First-principles data

r2SCAN+rVV10 gives the band of the antisymmetric C-H stretch of CH2 bonded to C and N (one mode per cell) at the reacting site after the step O-H* + SiMe3(NEt2) → O-SiMe2(NEt2)* + CH4 on α-cristobalite SiO2(101) slab bearing 4.9 single silanols (≡Si-OH) per square nanometer of surface (lateral cell size 1.6 nm²) (remark: such values missed their lab check in r2SCAN+rVV10; the product may have lower forms) a ν̃_harm of 3064 cm-1, an anharmonic frequency (Morse estimate) of 2935 cm-1 and a harmonic band position after H → D exchange of 2272 cm-1.